First-principles data

formula	symmetry	system	method	remark	result
the gas-phase dissociative ionization e⁻ + TaCl4(NH2) → TaCl4 + NH2⁺ + 2 e⁻	-	-	r²SCAN-D4//ωB97X-D3(BJ)	not checked against measurements	thermochemical threshold energy at 0 K 14.69 eV
B4 zinc oxide	-	Be_{Zn} defect	DD-RSH-CAM	a further charge may be stable	highest stable charge 2 e; lowest stable charge 0.00 e
β-silicon nitride	-	O_{i}–O_{N} center, charge -1, Cs symmetry, atom: the defect's O with the shorter distance to its nearest Si, with 2 Si as neighbours	r2SCAN	the structure may be metastable in r2SCAN	bond angle Si-O-Si 128 degrees
benzotriazole adsorbed on hydroxylated monoclinic HfO2(-111), with 2.3 terminal OH and 2.3 bridging OH per nm²	-	adsorbed as the whole molecule, 0.76 per square nanometre	RPBE-D3//r²SCAN+rVV10	not checked against measurements	adsorption energy (negative if bound) -1.45 eV
bulk crystalline LiF	Fm-3m	etch reaction LiF(s) + NMe3(g) → LiF(NMe3)(g)	r²SCAN+rVV10	-	overall reaction energy per atom removed 2.13 eV
gas-phase dissociative ionization e⁻ + EtCOOH → C2H5⁺ + HOCO + 2 e⁻	-	parent molecule: propionic acid	B2GP-PLYP-D3(BJ)//ωB97X-D3(BJ)	this method's mean absolute error is over its lab check's limit	thermochemical threshold energy at 0 K 12.01 eV
the aqueous equilibrium [Zr(OH)2(H2O)6]²⁺ + HF ⇌ [ZrF(OH)(H2O)6]²⁺ + H2O	-	-	ωB97M-V/SMD//B3LYP-D4 with 12 explicit outer waters	not checked against measurements, and ωB97M-V/SMD's mean absolute error on binding constants is 1.8 log units	log10 of the equilibrium constant at 25 °C 7.0; standard Gibbs energy of reaction at 25 °C -39.7 kJ/mol
HCHO* → CH2* + O* on the Mo/Si-terminated (110) surface of tetragonal MoSi2	-	-	harmonic transition-state theory on r²SCAN+rVV10//rev-vdW-DF2	the same calculation in rev-vdW-DF2 missed its lab check on barriers	log10 of the forward rate constant in s⁻¹ (200 °C) 3.5; log10 of the forward rate constant in s⁻¹ (300 °C) 5.3; log10 of the forward rate constant in s⁻¹ (400 °C) 6.5; log10 of the backward rate constant in s⁻¹ (300 °C, per site at unit coverages) -3.3; log10 of the reaction probability per collision from the gas (300 °C) 0.0
an adlayer of Cp on Si-terminated NiSi2(111)	-	1.54 nm² cell	r²SCAN+rVV10//rev-vdW-DF2	not checked against measurements	mean formation energy per adsorbate (0.7 per nm², against CH4(g) and H2(g)) 5.87 eV; mean formation energy per adsorbate (1.3 per nm², against CH4(g) and H2(g)) 5.93 eV; mean formation energy per adsorbate (2.0 per nm², against CH4(g) and H2(g)) 5.95 eV; mean formation energy per adsorbate (2.6 per nm², against CH4(g) and H2(g)) 5.99 eV; mean formation energy per adsorbate (3.9 per nm², against CH4(g) and H2(g)) 6.10 eV; mean formation energy per adsorbate (5.2 per nm², against CH4(g) and H2(g)) 6.56 eV
amorphous phase of In-Ga-Zn-O with 1:2:1 cation stoichiometry	-	Ga atom (with a share of the trapped electrons; neighbours O at 1.90, 1.90 and 1.91 Å; nearest metal In at 2.68 Å; 1.75 Å from the defect) at an O vacancy holding one H (charge -1; as H on metal; the missing O was bonded to 1 In and 2 Ga; nearest metals In at 1.6 Å, Ga at 1.7 Å, Ga at 2.0 Å, Zn at 3.4 Å and In at 3.8 Å)	r²SCAN ΔSCF	not checked against measurements; a learned potential made the glass; metals trap two of the electrons, and in HSE06 such forms are almost never as stable as charge +1; without the cell's charged background, about 0.2 eV higher per unit of positive charge	core-level Ga 2p binding-energy shift (relative to its element's mean in the defect-free film) -0.50 eV
bare cubic TaN(100), distorted	-	surface Ta atom (bonded to 5 N, and to 2 C of the adsorbate; 0.6 Å below the adsorbate-free surface's top heavy atom; one of 2 alike) beside intact adsorbed pyridine, coverage 0.65 per nm²	r²SCAN+rVV10	the thin slab distorts; the surface is metastable, as it has a lower form	shortest bond length Ta-N 2.19 Å; longest bond length Ta-N 2.33 Å; shortest bond length Ta-C (to the adsorbate) 2.63 Å; longest bond length Ta-C (to the adsorbate) 2.67 Å
reaction Ni(iPr-dad)2* → Ni(CH3CH(CH3)NCHCHNC(CH3)CH3)(iPr-dad)* + H* on Ni/Si-terminated NiSi(111)	-	iPr-dad: 1,4-diisopropyl-1,4-diazabutadiene	r²SCAN+rVV10//rev-vdW-DF2	the same calculation in rev-vdW-DF2 missed its lab check	activation barrier from the adsorbed reactant 0.23 eV; energy of the transition state relative to the gas-phase reactant -1.86 eV
the reaction CH2NH* → CH2N* + H* on Cu(111)	-	-	r²SCAN+rVV10//rev-vdW-DF2	not checked against measurements	reaction energy (each species adsorbed separately) -0.01 eV
elementary step SiH2I2* + * → SiH2I* + I* on Mo3Si(110) with Si termination	-	-	harmonic transition-state theory on r²SCAN+rVV10//rev-vdW-DF2	the same calculation in rev-vdW-DF2 missed its lab check on barriers; it probably has a faster way to split	log10 of the forward rate constant in s⁻¹ (200 °C) 11.2; log10 of the forward rate constant in s⁻¹ (300 °C) 11.4; log10 of the forward rate constant in s⁻¹ (400 °C) 11.6; log10 of the backward rate constant in s⁻¹ (300 °C, per site at unit coverages) 10.2; log10 of the reaction probability per collision from the gas (300 °C) 0.0
gas-phase dissociation GaMe(OSiH3)⁺ → Ga(OSiH3) + CH3⁺	-	-	ωB97M-V//ωB97X-D3(BJ)	not checked against measurements	dissociation energy at 0 K 3.85 eV
hexagonal V2GaC	P63/mmc	-	r2SCAN	not checked against measurements	electron-phonon coupling constant λ 0.327; transport electron-phonon coupling constant λ_tr (along a) 0.371; transport electron-phonon coupling constant λ_tr (along c) 0.344; logarithmic average phonon energy ω_log 30.9 meV
Mo(CH3NCH2)(N(CH3)2)3 adsorbed on Mo/N-terminated β-Mo2N(001)	-	-	rev-vdW-DF2	-	net Bader charge on the adsorbate -0.83 e; work function change on adsorption (one adsorbate per 1.62 nm²) -0.70 eV; highest harmonic wavenumber of the adsorbate 3112 cm-1
the gas-phase dissociative electron attachment e⁻ + SnMe(NMe2) → Sn(NMe2) + CH3⁻	-	-	ωB97M-V//ωB97X-D3(BJ)	not checked against measurements	thermochemical threshold energy at 0 K 2.41 eV
SiCl2CH2CHCH2/IrSi(011), Si-terminated, axes b < a < c	-	-	rev-vdW-DF2	some starts fell apart, so it may be short-lived	shortest bond from adsorbate C to surface Si 1.96 Å; shortest bond from adsorbate Si to surface Ir 2.30 Å; shortest bond from adsorbate Cl to surface Si 2.41 Å; longest C-C bond length within the adsorbate 1.58 Å; C-Si bond length within the adsorbate 1.89 Å; longest Si-Cl bond length within the adsorbate 2.28 Å
the gas-phase reaction As(CF3)3 → As(CF3)2 + CF3	-	-	a collision-limit estimate on CCSD(T)//PBE0-D3(BJ)	not checked against measurements	log10 of an upper bound on the high-pressure rate constant in s⁻¹ (200 °C) -8.0; log10 of an upper bound on the high-pressure rate constant in s⁻¹ (300 °C) -3.1; log10 of an upper bound on the high-pressure rate constant in s⁻¹ (400 °C) 0.3
gas-phase dissociative electron attachment e⁻ + TiCl2(NEtMe) → TiCl(NEtMe) + Cl⁻	-	-	B2GP-PLYP-D3(BJ)//ωB97X-D3(BJ)	not checked against measurements	thermochemical threshold energy at 0 K 1.42 eV
cubic yttrium oxide	-	V_{O} defect, spin magnetic moments of 0 and 1 μB in charge states 0 and -1, respectively	HISS	-	mass-weighted displacement ΔQ between the charge states (0/-1) 2.04 amu^½ Å; largest displacement of an atom between the charge states (0/-1) 0.10 Å
polar orthorhombic (Pca21) Hf0.5Zr0.5O2 with Ga on 6.25% of the cation sites and compensating vacancies on 1.56% of the O sites	-	(111) film, +1% biaxial strain, one Hf15Zr15Ga2O63 SQS	r²SCAN+rVV10	not checked against measurements	mean static permittivity (at fixed strain) 24.7; static permittivity normal to the film (at fixed strain) 25.1; mean optical permittivity 4.83; static permittivity along the long axis a (at fixed strain) 20.5; static permittivity along b (at fixed strain) 26.0; static permittivity along the polar axis c (at fixed strain) 27.7
Ga-Zn-O in the amorphous phase (Ga:Zn at. ratio 2:1)	-	Zn atom (neighbours O at 1.95, 1.96, 2.03 and 2.46 Å; nearest metal Zn at 3.01 Å; 2.07 Å from the defect) at an O vacancy holding one H (charge 0; as H on metal; the missing O was bonded to 2 Ga and 2 Zn; nearest metals Ga at 1.9 Å, Zn at 2.1 Å, Ga at 2.1 Å, Zn at 3.2 Å and Ga at 3.2 Å)	LAK on r²SCAN geometries	a learned potential made the glass; this form is never the stable one in HSE06	net s spin on the atom (in its PAW sphere) 0.010 electrons; net p spin on the atom (in its PAW sphere) 0.011 electrons; net d spin on the atom (in its PAW sphere) 0.007 electrons